Calculated properties

| formula | symmetry | functional | formation energy relative to the convex hull [meV atom⁻¹] | cohesive energy of the solid [eV per atom] | crystal density [g/cm³] | formation energy per atom including spin-orbit coupling [eV per atom] |
|---|---|---|---|---|---|---|
| RbAgPu₂Br₈ (rubidium silver plutonium bromide) | No. 10 | r2SCAN+rVV10 | 85 | 3.57 | 5.21 | -1.610 |